With r2SCAN, we obtain for the (11-22) surface of VN (P-62m) a γ_surf of 2.38 J m⁻².

With r2SCAN, we obtain for the (1 0 -1) facet of Cs2Se2O7 (P1, no. 1) a γ_surf of 0.16 J m⁻².

Calculations on the (001) surface of Fe3RhAl4 (P4/mmm) with r2SCAN yield a γ_surf of 2.37 J m⁻².

With r²SCAN+rVV10, we obtain for the (1 1 2) facet of In2TeS2 (I4_1md, no. 109) a γ_surf of 0.59 J m⁻².

Calculations on the (1 1 0) facet of niobium bismuth antimonide (Nb6BiSb) (Pm-3, no. 200) with r2SCAN yield a γ_surf of 1.96 J m⁻².

Calculations on the (1 0 0) facet of rock-salt BaS (Fm-3m, no. 225) with r2SCAN yield a γ_surf of 0.37 J m⁻².

Calculations on the (0 1 0) facet of vanadium manganese carbide (VMn2C) (Pnma, no. 62) with r2SCAN yield a γ_surf of 2.14 J m⁻².

Calculations on the (2 1 0) facet of MnRu intermetallic (Pm-3m, no. 221) with r2SCAN yield a γ_surf of 2.58 J m⁻².

Calculations on the (21-30) facet of NiAs-type VTe (P6_3/mmc, no. 194) with r²SCAN+rVV10 yield a γ_surf of 1.31 J m⁻².

With r2SCAN, we obtain for the (1 1 2) facet of tin germanide (Sn4Ge) (Imma, no. 74) a γ_surf of 0.72 J m⁻².

With r²SCAN+rVV10, we obtain for the (112) surface of Mg2SiSe4 (I-4) a γ_surf of 0.63 J m⁻².

With r2SCAN, we obtain for the (001) surface of SnNbO3F (Pna21) a γ_surf of 0.50 J m⁻².

Calculations on the (1 0 3) facet of magnesium zinc beryllium telluride (MgZn2BeTe4) (I-4, no. 82) with r2SCAN yield a γ_surf of 0.44 J m⁻².

With r2SCAN, we obtain for the (02-21) surface of Nb4V3Mn11 (P-3m1) a γ_surf of 2.14 J m⁻².

With r2SCAN, we obtain for the (1 1 1) facet of half-Heusler ScNiSb (F-43m, no. 216) (spin-unpolarized) (remark: may be polar) a γ_surf of 1.75 J m⁻².

Calculations on the (1 1 2) facet of zinc manganese tin nitride (ZnMnSn2N4) (I-4, no. 82) with r²SCAN+rVV10 yield a γ_surf of 1.37 J m⁻².

With r2SCAN, we obtain for the (10-10) facet of Hf6MnBi2 intermetallic (P-62m, no. 189) a γ_surf of 1.22 J m⁻².

Calculations on the (100) surface of VRu3Si2 (Cmcm) with r2SCAN yield a γ_surf of 2.02 J m⁻².

Calculations on the (0001) facet of 2H-WSe2 with r²SCAN+rVV10 yield a γ_surf of 0.20 J m⁻².

Calculations on the (0 1 1) facet of Ni4Si3B (Pm, no. 6) (spin-unpolarized) with r2SCAN yield a γ_surf of 1.50 J m⁻².

With r2SCAN, we obtain for the (1 1 1) facet of Rh2FeIn intermetallic (Fm-3m, no. 225) a γ_surf of 2.00 J m⁻².

Calculations on the (1 1 1) facet of iron nickel germanide (FeNi2Ge3) (Pnma, no. 62) with PBEsol yield a γ_surf of 1.73 J m⁻².

Calculations on the (3 2 1) facet of calcium platinum silicide (Ca5PtSi2) (I4/mcm, no. 140) with PBEsol yield a γ_surf of 0.77 J m⁻².

Calculations on the (1 0 0) facet of Y6Rh5Cu intermetallic (Cmmm, no. 65) with r2SCAN yield a γ_surf of 1.29 J m⁻².

With r²SCAN+U, we obtain for the (1 0 0) facet of Mg3V7Si5O20 (C2/m, no. 12) (remark: may be polar) a γ_surf of 2.07 J m⁻².

Calculations on the (10-11) facet of thallium indium selenide (Tl2In2Se3) (P-62m, no. 189) with r²SCAN+rVV10 yield a γ_surf of 0.43 J m⁻².

With r²SCAN+U, we obtain for the (0001) facet of double perovskite Bi2FeCrO6 a γ_surf of 0.97 J m⁻².

Calculations on the (100) surface of Mn9Cu3Ga4 (P4/mmm) with r2SCAN yield a γ_surf of 1.61 J m⁻².

With r²SCAN+rVV10, we obtain for the (10-2) surface of HgCdO2 (P21/c) (remark: perhaps lowered by a distortion) a γ_surf of 1.00 J m⁻².

With r2SCAN, we obtain for the (1 1 -1) facet of RbB2F7 (C2, no. 5) a γ_surf of 0.13 J m⁻².

Calculations on the (1 0 0) facet of iron titanium oxide (Fe2TiO5) (Cmcm, no. 63) with r2SCAN yield a γ_surf of 1.02 J m⁻².

With r2SCAN, we obtain for the (1 1 1) facet of Mn2ZnGa intermetallic (I4/mmm, no. 139) a γ_surf of 1.47 J m⁻².